Computed values

- CdHgSTe(11-20) (R3m, No. 160), t_film = 6.6 Å: GGA-PBEsol mean distance to the nearest neighbour 2.558 Å, distance between the film's outermost nuclei 5.003 Å, shortest distance between two atoms 2.452 Å
- PbS3Sn4Te2(11-20) (R3m, No. 160), t_film = 4.3 Å: GGA-PBE mean distance to the nearest neighbour 2.746 Å, distance between the film's outermost nuclei 2.314 Å, shortest distance between two atoms 2.627 Å
- cubic BaCl2 (Fm-3m), (111) surface, 16.7 Å film: r2SCAN meta-GGA mean distance to the nearest neighbour 3.164 Å, distance between the film's outermost nuclei 14.88 Å, shortest distance between two atoms 3.150 Å
- Ti5CN4 (Immm), (010) surface, 4.3 Å film: GGA-PBE mean distance to the nearest neighbour 2.060 Å, distance between the film's outermost nuclei 2.324 Å, shortest distance between two atoms 2.038 Å
- B1 sodium iodide(1 1 0), t_film = 4.5 Å: GGA-PBEsol mean distance to the nearest neighbour 3.019 Å, distance between the film's outermost nuclei 2.569 Å, shortest distance between two atoms 3.019 Å
- InN2Y(1 1 0) (P4/mmm, No. 123), t_film = 7.2 Å: GGA-PBE mean distance to the nearest neighbour 2.346 Å, distance between the film's outermost nuclei 4.788 Å, shortest distance between two atoms 2.308 Å
- AlInN2(11-20) (P3m1, No. 156), t_film = 8.3 Å: GGA-PBE mean distance to the nearest neighbour 1.931 Å, distance between the film's outermost nuclei 7.067 Å, shortest distance between two atoms 1.818 Å
- Au5CuSn6(10-10) (P-3m1, No. 164), t_film = 7.6 Å: GGA-PBE mean distance to the nearest neighbour 2.756 Å, distance between the film's outermost nuclei 5.915 Å, shortest distance between two atoms 2.629 Å